First-principles data

| Formula | Space group | observed | Method | Remark | Result |
|---|---|---|---|---|---|
| cubic cadmium sulfide (111)A/rhombohedral indium monoselenide (0001) | - | - | r2SCAN+rVV10 | - | ideal work of separation 0.369 J m⁻²; smallest cross-interface atomic separation 3.06 angstrom; dipole-induced potential shift at the interface 0.392 eV |
| orthorhombic lanthanum indate (100)/cubic zirconium oxysulfide (110) | - | - | r2SCAN+rVV10 | - | ideal work of separation 1.91 J m⁻²; smallest cross-interface atomic separation 2.04 angstrom; dipole-induced potential shift at the interface -1.30 eV |
| cubic zinc aluminate (100) with a cubic iron(100) overlayer | - | - | r2SCAN+rVV10 with HSE06 band edges | this method failed a lab check: a barrier's change between two metals on one substrate | n-SBH 3.68 eV; p-SBH 2.36 eV |
| a-Mg<sub>2</sub>Y<sub>2</sub>O<sub>5</sub>/4H-SiC interface | - | - | r2SCAN with hybrid band edges | a learned potential made the glass; this method failed a lab check: barrier for electrons | conduction band offset (CBO, Mg<sub>2</sub>Y<sub>2</sub>O<sub>5</sub> minus 4H-SiC) 0.00600 eV |
| cubic iridium(110)/tetragonal dicobalt boride (101) | - | - | r2SCAN+rVV10 | - | ideal work of separation 5.54 J m⁻²; smallest cross-interface atomic separation 2.06 angstrom; work function difference (Ir minus Co<sub>2</sub>B) 0.491 eV |
| Hf<sub>4</sub>Ni<sub>2</sub>O | Fd-3m, no. 227 | - | r2SCAN meta-GGA | - | mass per unit volume 12.88 g/cm3; energy relative to the most stable decomposition products 11 meV per atom; atomization energy per atom 6.47 eV per atom; N(E<sub>F</sub>) 0.63 per eV per atom |
| orthorhombic AlGaN<sub>2</sub>(100) [wurtzite (11-20)]/orthorhombic RbO(011) | - | - | r2SCAN+rVV10 | - | ideal work of separation 0.689 J m⁻²; smallest cross-interface atomic separation 1.84 angstrom; dipole-induced potential shift at the interface 2.09 eV |
| Ho<sub>2</sub>Pt<sub>3</sub>Al<sub>9</sub> | Cmcm, no. 63 | - | r2SCAN meta-GGA | the crystal is unstable | exothermicity of the reaction with Mg(s) 0.69 eV per Mg atom |
| Fm-3m Pt(111) on P63/m Si3N4(0001) | - | - | r2SCAN+rVV10 with HSE06 band edges | this method failed a lab check: a barrier's change between two metals on one substrate | n-SBH 4.65 eV; p-SBH 1.14 eV |
| monoclinic arsenic triselenide (010) with a bct indium(101) overlayer | - | - | r2SCAN+rVV10 with HSE06 band edges | this method failed a lab check: a barrier's change between two metals on one substrate | n-SBH 0.745 eV; p-SBH 1.22 eV |
| P42/mnm RuO2(100) on C2/m HgCdO2(11-1) | - | - | r2SCAN+rVV10 | this method failed a lab check: work of separation | ideal work of separation 0.968 J m⁻² |
| Fm-3m NbC(100) on Fm-3m YP(100) | - | - | r2SCAN+rVV10 | - | ideal work of separation 1.08 J m⁻²; smallest cross-interface atomic separation 2.63 angstrom; work function difference (NbC minus YP) -0.351 eV |
| cubic lithium bromide (100)/trigonal CaZn<sub>2</sub>P<sub>2</sub>(10-11) | - | - | r2SCAN+rVV10 | - | ideal work of separation 0.523 J m⁻²; smallest cross-interface atomic separation 2.61 angstrom; dipole-induced potential shift at the interface 0.0348 eV |
| chromium(110) on a silica(001) (α-cristobalite type) substrate | - | Cr on SiO2 (amorphous): Schottky barrier for electrons 3.27 eV (film, 298 K, photoemission) | r2SCAN+rVV10 with HSE06 band edges | - | n-SBH 3.08 eV |
| In<sub>0.875</sub>Ga<sub>0.125</sub>As<sub>0.4375</sub>P<sub>0.5625</sub>/In<sub>x</sub>Al<sub>1−x</sub>As (x = 0.0625) heterostructure, strained to InP (001) | - | - | HSE06 + SOC | - | conduction band discontinuity ΔE<sub>c</sub> (positive if higher in In<sub>0.0625</sub>Al<sub>0.9375</sub>As) 0.586 eV; valence band discontinuity ΔE<sub>v</sub> (positive if higher in In<sub>0.875</sub>Ga<sub>0.125</sub>As<sub>0.4375</sub>P<sub>0.5625</sub>) 0.135 eV; calculated band gap of In<sub>0.875</sub>Ga<sub>0.125</sub>As<sub>0.4375</sub>P<sub>0.5625</sub> 0.939 eV; calculated band gap of In<sub>0.0625</sub>Al<sub>0.9375</sub>As 1.66 eV |
| SrCdAsF | P4/nmm | - | r2SCAN+rVV10 | - | formation energy -2.08 eV per atom |